Calculations on an O atom (bonded to 3 Ga of the surface) of reacted W(CO)6 (split into C6O5W (on Ga and N) and O (on Ga)) on bare GaN(10-10) (coverage 1.01 per nm²) with HSE06 ΔSCF on r2SCAN+rVV10 geometries (remark: its lab check passed, but had no case like this; other products may be lower) yield an O 1s binding energy (referenced to the vacuum level of the adsorbate-free surface, calibrated to one measured line) of 535.78 eV. With HSE06 ΔSCF on r2SCAN+rVV10 geometries, we obtain for an O atom (in C3HCoNO4; bonded to N, and to Si of the surface) of reacted Co(CO)3(NO) (turned into C3HCoNO4 (with H from the slab, on Si)) on silicon (100) surface (2×1) whose dimers each carry one hydrogen atom and one OH group, with all the groups on the same side of the row (coverage = 0.85/nm2) (remark: its lab check passed, but had no case like this; the surface is metastable, as it has a lower form; other products may be lower; less sure, as electrons probably drifted into a level that the hole pulls down) an O 1s binding energy (referenced to the vacuum level of the adsorbate-free surface, calibrated to one measured line) of 536.58 eV. Calculations on an O atom (in CH2O; bonded to H and C; donating an H bond to O) of reacted HCOOH (split into CH2O (on W) and O (on W)) on W(110), with half a layer of O in threefold hollows (2×1) (coverage 0.88 per nm²) with r2SCAN ΔSCF on r2SCAN+rVV10 geometries (remark: its lab check passed, but had no case like this; other products may be lower) yield an O 1s binding energy (referenced to the Fermi level, calibrated to one measured line) of 532.11 eV. Calculations on an O atom (bonded to H and P; donating an H bond to O) of intact adsorbed BuPO3H2 on a-SiO₂ with F coverage of 4.1 nm⁻² (coverage = 0.69/nm2) with r2SCAN ΔSCF on r2SCAN+rVV10 geometries (remark: its lab check passed, but had no case like this; one small patch, and a learned potential made the glass; the surface is metastable, as it has a lower form) yield an O 1s binding energy (referenced to the vacuum level of the adsorbate-free surface, calibrated to one measured line) of 539.81 eV, an O 1s BE shift from the substrate signal of 1.01 eV, an initial-state contribution to the O 1s core-level shift relative to the substrate peak of 0.95 eV and a core-hole screening contribution to the O 1s BE shift relative to the substrate signal of 0.06 eV. With r2SCAN ΔSCF on r2SCAN+rVV10 geometries, we obtain for a surface O atom (bonded to Hf, and to Si of the adsorbate; 0.8 Å above the adsorbate-free surface's top heavy atom) beside reacted Si2Cl6 (split into Cl4Si2 (on O) and 2 × Cl (on Hf)) on clean monoclinic HfO₂(001) slab (coverage = 0.95/nm2) (remark: its lab check passed, but had no case like this; the surface is metastable, as it has a lower form; other products may be lower) an O 1s binding energy (referenced to the vacuum level of the adsorbate-free surface, calibrated to one measured line) of 536.14 eV, an O 1s BE shift from the substrate signal of 0.10 eV, an initial-state contribution to the O 1s core-level shift relative to the substrate peak of -0.46 eV and a core-hole screening contribution to the O 1s BE shift relative to the substrate signal of 0.56 eV. Calculations on a surface O atom (bonded to Ga and In, and to Al of the adsorbate; 1.2 Å below the adsorbate-free surface's top heavy atom) beside the adsorbed product of the step O-H* + O-AlEt2* → (O)2AlEt* + C2H6 (earlier: AlEt3 monomer binds at O-H and loses Et as C2H6) on non-crystalline InGaZnO₄ carrying 6.9 OH per nm² of surface (coverage = 0.86/nm2) with PBEsol ΔSCF on r2SCAN+rVV10 geometries (remark: its lab check passed, but had no case like this; one small patch, and a learned potential made the glass; the surface is metastable, as it has a lower form; the product may have lower forms) yield an O 1s binding energy (referenced to the vacuum level of the adsorbate-free surface, calibrated to one measured line) of 535.35 eV and an O 1s BE shift from the substrate signal of 0.71 eV. Calculations on an O atom (bonded to 2 Hf at 2.05 to 2.30 Å and 2 Zr at 2.10 to 2.46 Å; 2.5 Å from the defect's centre; 4.1 Å into the orthorhombic Hf0.5Zr0.5O2 from the electrode's outer plane that the polarization points away from) at an O vacancy (4.0 Å into the orthorhombic Hf0.5Zr0.5O2 from the electrode's outer plane that the polarization points away from) in a stack of orthorhombic Hf0.5Zr0.5O2 between TiN(111) electrodes with 5.6 more O per nm² with LAK ΔSCF on r2SCAN geometries (remark: atoms' shifts narrowly missed their lab check; one small model of the interface; the oxide has a head-to-head domain wall; the oxide's binding energies are probably too high) yield an O 1s BE (vs. E_F, calibrated to one measured line) of 531.40 eV. With PBEsol ΔSCF on r2SCAN+rVV10 geometries, we obtain for an O atom (bonded to H and C) of intact adsorbed HCOOH on bare (110) face of In₀.₅Ga₀.₅As (coverage = 0.69/nm2) (remark: its lab check passed, but had no case like this; the alloy is an ordered stand-in; less sure, as electrons probably drifted into a level that the hole pulls down) an O 1s binding energy (referenced to the vacuum level of the adsorbate-free surface, calibrated to one measured line) of 538.84 eV. Calculations on an O atom (bonded to 3 Al at 1.74 to 1.93 Å; 2.8 Å from the defect's centre; 3.1 Å into the amorphous Al2O3 from the electrode's outer plane) at H on O's site (1.0 Å outside the electrode's outer plane) in a stack of amorphous Al₂O₃ layer between (110)-oriented molybdenum electrodes with an additional 6.2 oxygen atoms per square nanometre with LAK ΔSCF on r2SCAN geometries (remark: atoms' shifts narrowly missed their lab check; one small model of the interface; the stack has a lower, rebuilt form; the oxide's binding energies are probably too high) yield an O 1s BE (vs. E_F, calibrated to one measured line) of 531.37 eV. With PBEsol ΔSCF on r2SCAN+rVV10 geometries, we obtain for a surface O atom (bonded to H and Al, and to Hf of the adsorbate; level with the adsorbate-free surface's top heavy atom) beside intact adsorbed Hf(OtBu)4 on amorphous Al2O3 with 7.2 OH per nm² (coverage 0.45 per nm²) (remark: its lab check passed, but had no case like this; one small patch, and a learned potential made the glass; the surface is metastable, as it has a lower form; partly dissociated, with a bond stretched by over 18%; a bond of the surface opens) an O 1s binding energy (referenced to the vacuum level of the adsorbate-free surface, calibrated to one measured line) of 537.08 eV and an O 1s BE shift from the substrate signal of 1.04 eV. Calculations on a surface O atom (bonded to H and In, and to Ga of the adsorbate; 0.8 Å above the adsorbate-free surface's top heavy atom) beside the adsorbed product of the step O-GaEt2* + H2O → O-GaEt(OH)* + C2H6 (earlier: GaEt3 binds at O-H and loses Et as C2H6) on In₂O₃(111) (bixbyite, hydroxylated, bridging OH: 3.4 nm⁻²) (coverage = 0.56/nm2) with PBEsol ΔSCF on r2SCAN+rVV10 geometries (remark: its lab check passed, but had no case like this; the product may have lower forms) yield an O 1s binding energy (referenced to the vacuum level of the adsorbate-free surface, calibrated to one measured line) of 536.04 eV and an O 1s BE shift from the substrate signal of 1.98 eV. With RPBE ΔSCF on r2SCAN+rVV10 geometries, we obtain for an O atom (bonded to C and Ru) of intact adsorbed Ru(acac)3 on clean Mo(110) surface (coverage = 0.65/nm2) (remark: its lab check passed, but had no case like this; partly dissociated, with a bond stretched by over 18%; at best metastable, as a reacted form is lower; a charge-transfer final state, so the main line may lie higher) an O 1s binding energy (referenced to the Fermi level, calibrated to one measured line) of 531.40 eV. Calculations on a surface O atom (bonded to H and 3 Zn; 0.1 Å below the adsorbate-free surface's top heavy atom) beside reacted acetylacetone (enol) (split into C5H7O2 (on Zn) and H (on O)) on bare wurtzite ZnO(10-10) (coverage 0.75 per nm²) with PBEsol ΔSCF on r2SCAN+rVV10 geometries (remark: other products may be lower) yield an O 1s binding energy (referenced to the vacuum level of the adsorbate-free surface, calibrated to one measured line) of 537.51 eV and an O 1s BE shift from the substrate signal of 1.89 eV. Calculations on an O atom (in Cl4MoO; bonded to Mo, and to Ta of the surface) of reacted MoOCl4 (split into Cl4Mo (on N and Ta) and O (on Ta)) on structurally distorted (100)-oriented cubic TaN with a bare surface (coverage = 0.65/nm2) with PBEsol ΔSCF on r2SCAN+rVV10 geometries (remark: its lab check passed, but had no case like this; the thin slab distorts; the surface is metastable, as it has a lower form; the slab is probably too thin, so it may be 0.4 eV off; other products may be lower) yield an O 1s binding energy (referenced to the Fermi level, calibrated to one measured line) of 530.41 eV. Calculations on an O atom (bonded to C and Si; O-C 1.47 Å, O-Si 1.66 Å) of intact adsorbed Si(OEt)4 on clean Al(111) surface (coverage = 0.91/nm2) with r2SCAN ΔSCF on r2SCAN+rVV10 geometries (remark: its lab check passed, but had no case like this; the hole is probably overscreened in this small cell) yield an O 1s binding energy (referenced to the Fermi level, calibrated to one measured line) of 533.59 eV. Calculations on an O atom (bonded to C, and to Si of the surface; one of 2 alike) of intact adsorbed CO2 on bare β-Si3N4(0001) (coverage 0.67 per nm²) with PBEsol ΔSCF on r2SCAN+rVV10 geometries (remark: its lab check passed, but had no case like this; the surface is metastable, as it has a lower form) yield an O 1s binding energy (referenced to the vacuum level of the adsorbate-free surface, calibrated to one measured line) of 539.03 eV. Calculations on a surface O atom (bonded to H and 2 La, and to Hf of the adsorbate; donating an H bond to O; 0.1 Å above the adsorbate-free surface's top heavy atom) beside the adsorbed product of the step O-H* + Hf(NEtMe)4 → O-Hf(NEtMe)3* + HNEtMe on La₂O₃(0001) (hexagonal, hydroxylated, 10.0 OH/nm²) (coverage = 0.83/nm2) with PBEsol ΔSCF on r2SCAN+rVV10 geometries (remark: its lab check passed, but had no case like this; one of several forms of this termination; the surface is metastable, as it has a lower form; the product may have lower forms; a little less sure, as it converged slowly) yield an O 1s binding energy (referenced to the vacuum level of the adsorbate-free surface, calibrated to one measured line) of 534.68 eV. Calculations on an O atom (bonded to 1 C at 1.30 Å, 1 Ti at 2.08 Å and 1 Zr at 2.18 Å; bonded to the added C; 1.7 Å into the monoclinic ZrO2(010) from the electrode's outer plane) at interstitial C (1.3 Å outside the electrode's outer plane) in a stack of monoclinic ZrO₂(010) sandwiched between TiN(001) electrodes with an excess of 5.5 O atoms/nm² with r2SCAN ΔSCF (remark: atoms' shifts narrowly missed their lab check; one small model of the interface; the oxide's binding energies are probably too high) yield an O 1s BE (vs. E_F, calibrated to one measured line) of 532.59 eV. With HSE06 ΔSCF on r2SCAN+rVV10 geometries, we obtain for a surface O atom (bonded to H and Zr, and to Hf of the adsorbate; 0.9 Å above the adsorbate-free surface's top heavy atom) beside intact adsorbed HfI4 on hydroxylated monoclinic ZrO2(-111), with 4.5 bridging OH per nm² (coverage 0.75 per nm²) (remark: its lab check passed, but had no case like this; a bond of the surface opens) an O 1s binding energy (referenced to the vacuum level of the adsorbate-free surface, calibrated to one measured line) of 536.39 eV and an O 1s BE shift from the substrate signal of 1.76 eV. With PBEsol ΔSCF on r2SCAN+rVV10 geometries, we obtain for an O atom (bonded to C, and to Al of the surface) of intact adsorbed acetic acid on AlN(0001) with 75% F coverage relative to the top-layer Al sites (coverage = 1.00/nm2) (remark: its lab check passed, but had no case like this; the slab has an unscreened polarization field; the slab's own field lowers the top's lines by roughly 0.55 eV against the substrate's; a bond of the surface opens) an O 1s binding energy (referenced to the vacuum level of the adsorbate-free surface, calibrated to one measured line) of 540.03 eV. Calculations on an O atom (in C4H13N2OSn; bonded to H and Sn, and to Ga of the surface) of the adsorbed product of the step O-Sn(NMe2)3* + H2O → O-Sn(NMe2)2(OH)* + HNMe2 (earlier: Sn(NMe2)4 binds at O-H and loses NMe2 as HNMe2) on hydroxylated (010) face of beta-Ga₂O₃ bearing 5.8 terminal and 5.8 bridging OH groups per square nanometer (coverage = 0.73/nm2) with r2SCAN ΔSCF on r2SCAN+rVV10 geometries (remark: its lab check passed, but had no case like this; the product may have lower forms) yield an O 1s binding energy (referenced to the vacuum level of the adsorbate-free surface, calibrated to one measured line) of 536.74 eV, an O 1s BE shift from the substrate signal of 1.00 eV, an initial-state contribution to the O 1s core-level shift relative to the substrate peak of 0.31 eV and a core-hole screening contribution to the O 1s BE shift relative to the substrate signal of 0.69 eV. Calculations on a surface O atom (bonded to H and Ta, and to Ta of the adsorbate; level with the adsorbate-free surface's top heavy atom) beside the adsorbed product of the step O-H* + O-Ta(NMe2)4* → (O)2Ta(NMe2)3* + HNMe2 (earlier: Ta(NMe2)5 binds at O-H and loses NMe2 as HNMe2) on non-crystalline Ta₂O₅ carrying 4.7 OH per nm² of surface (coverage = 0.79/nm2) with PBEsol ΔSCF on r2SCAN+rVV10 geometries (remark: its lab check passed, but had no case like this; one small patch, and a learned potential made the glass; the surface is metastable, as it has a lower form; the product may have lower forms) yield an O 1s binding energy (referenced to the vacuum level of the adsorbate-free surface, calibrated to one measured line) of 537.02 eV and an O 1s BE shift from the substrate signal of 1.68 eV. Calculations on an O atom (bonded to 2 Si of the surface; one of 2 alike) of reacted O2 (split into 2 × O (on Si)) on Cl-terminated Si₀.₅Ge₀.₅(100)-(2×1) (one Cl per dimer atom) (coverage = 0.82/nm2) with HSE06 ΔSCF on r2SCAN+rVV10 geometries (remark: one random arrangement of the alloy; other products may be lower) yield an O 1s binding energy (referenced to the vacuum level of the adsorbate-free surface, calibrated to one measured line) of 537.10 eV. Calculations on an O atom (bonded to 3 Hf at 2.03 to 2.27 Å and 1 La at 2.28 Å; bonded to the added La; 3.4 Å into the amorphous HfO2 from the electrode's outer plane) at La on Hf's site (2.7 Å into the amorphous HfO2 from the electrode's outer plane) in a stack of amorphous HfO2 between Ti3AlC(001) electrodes with r2SCAN ΔSCF (remark: atoms' shifts narrowly missed their lab check; one small model of the interface; the stack's own moments are left out; the oxide's binding energies are probably too high) yield an O 1s BE (vs. E_F, calibrated to one measured line) of 531.14 eV.